| Crystal | Space group | System | Functional | Result |
|---|---|---|---|---|
| RhSbTe | P2$_{1}$3 | - | r2SCAN | highest longitudinal piezoelectric constant e 0.22 C/m²; largest longitudinal piezoelectric charge coefficient 1.8 pC/N; maximum shear piezoelectric coefficient d 3.1 pC/N; absolute value of the hydrostatic piezoelectric charge coefficient 0.0 pC/N; maximum longitudinal g coefficient 6.9 mV m/N; maximum piezoelectric coupling k² for the thickness mode 0.1 % |
| VMg$_{3}$O$_{4}$ | Cmmm | at 600 K | r2SCAN+U | 3rd-order/2nd-order force ratio in percent for thermal displacements with classical statistics 19; four-phonon percentage of the total scattering rate of heat-carrying phonons 14; coherences' conductivity κ$_{C}$ as a percentage of total lattice thermal conductivity 5 |